## Ba2FeO5Y [P21/c, no. 14]
r2SCAN+U results
largest phonon frequency in the Brillouin zone: 710 1/cm
mean vibrational frequency: 269 1/cm
Debye temperature from the mean phonon frequency: 516 K
width of the largest phonon bandgap: 75 1/cm
zero-point energy: 50.0 meV/atom
c_V(298 K): 0.379 J g⁻¹ K⁻¹

## Ca5N5V [Pbcm, no. 57]
r2SCAN results
largest phonon frequency in the Brillouin zone: 820 1/cm
highest zone-centre LO frequency: 820 1/cm
mean vibrational frequency: 332 1/cm
Debye temperature from the mean phonon frequency: 637 K
width of the largest phonon bandgap: 90 1/cm
zero-point energy: 61.7 meV/atom